Calculations on the reaction O-[C5H15N2Si]* + Hf(NMe2)4 → O-Hf(NMe2)3* + [C5H15N2Si]NMe2 (Hf(NMe2)4 = tetrakis(dimethylamido)hafnium) at a full inhibitor layer of tris(dimethylamino)(methyl)silane (bound by SiMe(NMe2)3 + H* → SiC5H15N2* + C2H7N; 1.4 per nm²), less one molecule per cell, on a-SiO2 (4.1 OH/nm²) (1.45 nm² supercell) with r2SCAN+rVV10 (remark: not checked against measurements; one patch of a glass that a learned potential made; the slab has a lower form) yield a saddle-point energy relative to the isolated reactants of 0.49 eV, an activation barrier from the adsorbed state of 1.74 eV, a reaction energy before product desorption, relative to the separated reactants of -0.35 eV and a ΔE_rxn (separated reactants → separated products) of -0.09 eV.

Calculations on the reaction N-H* + Ru(EtCp)(NC4H4) → N-Ru(EtCp)* + pyrrole (Ru(EtCp)(NC4H4) = (ethylcyclopentadienyl)(pyrrolyl)ruthenium) at a full inhibitor layer of acetylacetone (enol) (bound by Hacac + NH2* → C5H7O2* + NH3; 3.4 per nm²), less one molecule per cell, on amorphous Si3N4 with 4.3 NH2 and 4.3 NH per nm² (1.16 nm² cell) with rev-vdW-DF2//r2SCAN+rVV10 (remark: not checked against measurements; its edge-sharing tetrahedra may be unusually reactive; one patch of a glass that a learned potential made; the slab has a lower form) yield a saddle-point energy relative to the isolated reactants of 1.70 eV, an activation barrier from the adsorbed state of 2.42 eV, a change in transition-state energy on inhibition, inhibited minus uninhibited, most favourable site on each surface of 1.40 eV, a reaction energy before product desorption, relative to the separated reactants of 1.28 eV and a ΔE_rxn (separated reactants → separated products) of 1.91 eV.

With HSE06-D3(BJ)//r2SCAN+rVV10, we obtain for the reaction [C6H5N]H* + MoO2Br2 → [C6H5N]MoO2Br* + HBr at a full inhibitor layer of aniline (bound by aniline + OH* → C6H6N* + H2O; 4.5 per nm²), less one molecule per cell, on a-Al2O3 (7.2 OH/nm²) (1.11 nm² supercell) (remark: not checked against measurements; one patch of a glass that a learned potential made; the slab has a lower form) a saddle-point energy relative to the isolated reactants of 0.28 eV, an activation barrier from the adsorbed state of 1.17 eV, a reaction energy before product desorption, relative to the separated reactants of -0.23 eV and a ΔE_rxn (separated reactants → separated products) of -0.11 eV.

Calculations on the reaction Ru(EtCp)2 → Ru(EtCp)* + EtCp* (Ru(EtCp)2 = bis(ethylcyclopentadienyl)ruthenium) at a full inhibitor layer of pyridine (bound by pyridine → C5H4N* + ½ H2; 4.6 per nm²) on bare Mo(110) (1.54 nm² cell) with rev-vdW-DF2//r2SCAN+rVV10 (remark: not checked against measurements; from a constrained structure, not a true saddle) yield a saddle-point energy relative to the isolated reactants of 6.28 eV, an activation barrier from the adsorbed state of 6.94 eV and a change in transition-state energy on inhibition, inhibited minus uninhibited, most favourable site on each surface of 8.44 eV.

Calculations on the reaction [C4H7O]* + MoCl5 → Cl* + [C4H7O]MoCl4* at a full inhibitor layer of butanal (bound by butanal → C4H7O* + ½ H2; 3.8 per nm²) on clean Ru(0001) (1.57 nm² supercell) with r2SCAN+rVV10 (remark: not checked against measurements; from a constrained structure, not a true saddle; the top may be a constrained point on the way into the layer) yield a saddle-point energy relative to the isolated reactants of -1.43 eV.

With rev-vdW-DF2//r2SCAN+rVV10, we obtain for the reaction O-H* + Hf(MeCp)2Me2 → O-Hf(MeCp)2Me* + CH4 (Hf(MeCp)2Me2 = dimethylbis(methylcyclopentadienyl)hafnium) at a full inhibitor layer of (dimethylamino)trimethylsilane (bound by SiMe3(NMe2) + H* → SiC3H9* + C2H7N; 2.5 per nm²) on a-HfO2 (6.7 OH/nm²) (1.19 nm² supercell) (remark: not checked against measurements; a surface atom is drawn up, over an unknown barrier; an unconfirmed saddle; one patch of a glass that a learned potential made) a saddle-point energy relative to the isolated reactants of 1.68 eV, an activation barrier from the adsorbed state of 2.34 eV and a change in transition-state energy on inhibition, inhibited minus uninhibited, most favourable site on each surface of 1.97 eV.

With rev-vdW-DF2//r2SCAN+rVV10, we obtain for the reaction [C6H5N3]* + Mo(CO)6 → [C6H5N3]Mo(CO)5* + CO at a full inhibitor layer of benzotriazole (bound by benzotriazole → C6H5N3*; 2.0 per nm²) on bare W(110) (1.48 nm² cell) (remark: not checked against measurements) a saddle-point energy relative to the isolated reactants of 0.83 eV, an activation barrier from the adsorbed state of 1.27 eV, a reaction energy before product desorption, relative to the separated reactants of -1.86 eV and a ΔE_rxn (separated reactants → separated products) of 0.10 eV.